Computed values

Crystal	Case	Functional	Remark	IR band intensity per simulation cell (electric field along the surface normal) [km/mol]
(101) surface of α-cristobalite SiO2 with 4.9 Q³ silanols/nm²	band of the C-C stretch of CH bonded to two C and Ru (the lower in wavenumber of 2 such; one mode per cell) at the reacting site before the step O-Ru(C5H5)(CO)2* + H2O → O-Ru(OH)(CO)2* + CpH (earlier: RuCpEt(CO)2 binds at O-H and loses Et as C2H6), cell area 1.6 nm²	GGA-PBEsol	not checked against measurements	2.3